Calculated properties

WCo2Al3 (P4/mmm, tetragonal)
functional: PET-OMAD-S (machine-learned potential)
compression modulus: 187 GPa

LaAuIn5 (P4/mmm)
functional: SevenNet-l3i5 (machine-learned potential)
compression modulus: 58 GPa

CaCdAsH (P63mc)
functional: PBEsol
compression modulus: 51 GPa

D022 NbAl3 (I4/mmm)
functional: PET-OMAD-S (machine-learned potential)
compression modulus: 115 GPa

CaMgIn2 (Fm-3m, cubic)
functional: LDA
compression modulus: 46 GPa

ordered Ga0.4In0.6As0.6Sb0.4 (Imm2, orthorhombic)
functional: PET-MAD-S 1.6 (machine-learned potential)
compression modulus: 52 GPa

Cs2ZrBr5Cl (Cm, monoclinic)
functional: PET-OMAD-S (machine-learned potential)
compression modulus: 11 GPa

ScGa5N6 (Cm, monoclinic)
functional: PET-OMAD-S (machine-learned potential)
compression modulus: 171 GPa

InAl2P2As (I-4m2, tetragonal)
functional: PBEsol
compression modulus: 75 GPa

Sc3InO4Cl2Br2 (Fmm2, orthorhombic)
functional: MACE-MPA-0+D3(BJ) (machine-learned potential)
compression modulus: 33 GPa

FeCo2Pt6Ni3 (C2/m, monoclinic)
functional: SevenNet-0 (machine-learned potential)
compression modulus: 223 GPa

Zr2In2N (R-3m, rhombohedral)
functional: PET-MAD-S 1.6 (machine-learned potential)
compression modulus: 92 GPa

Na2YBiO4 (P2/m, monoclinic)
functional: HSE12
compression modulus: 85 GPa

YAuAgAl (F-43m)
functional: PET-OMat-S (machine-learned potential)
compression modulus: 92 GPa

Ti3S5Se (Cm, monoclinic)
functional: rVV10
compression modulus: 41 GPa

InGaV2O8 (C2/m)
functional: PET-OMAD-S (machine-learned potential)
compression modulus: 89 GPa